Computed values

Compound & Space group & Theory & Result \\
\hline
ZnBeTe$_{2}$ & P$\bar{4}$m2 & r²SCAN+rVV10 & magnetization M 0.0 Bohr magnetons per atom \\
ScMoSbO6 & C2/c & r²SCAN+rVV10 & magnetization M 0.0 Bohr magnetons per atom \\
Mn$_{3}$FePd$_{4}$ & Cmmm & DFT (r2SCAN) & maximum magnetic moment on an individual atom 4.13 μ_B; magnetization 0.12 T; abs((N_↑ − N_↓)/(N_↑ + N_↓)) at E$_{F}$ 64 %; lowest energy among non-FM spin configurations, referenced to FM -97 meV per magnetic atom \\
CuPtS$_{2}$ & C2/m & r²SCAN+rVV10 & magnetization M 0.0 Bohr magnetons per atom \\
SrMnO2 & Cmc21 & DFT (r2SCAN) & modulus of rigidity 41 GPa; Young modulus 107 GPa \\
Ni2Pd9InSe2 & P4/mmm & a learned potential, on a structure that the potential relaxed and DFT didn't & mean atomic volume of the structure optimised with a machine-learned potential and not with DFT 15.31 Å3/atom; ΔE$_{f}$ with both energy and relaxation from an ML potential instead of DFT -0.255 eV per atom; ML-potential decomposition energy (negative if stable, structure relaxed by the potential and not by DFT) 47 meV per atom \\
(001)-oriented Hf$_{2}$W$_{7}$Bi surface & P4/mmm & DFT (r2SCAN) & WF 4.2 eV \\
MgRu$_{2}$Se$_{5}$ & Cmc2$_{1}$ & r²SCAN+rVV10 & ρ 6.82 g/cm3; E$_{compound}$ − E$_{competing}$ phases 267 meV per atom; atomisation energy per atom 4.10 eV per atom \\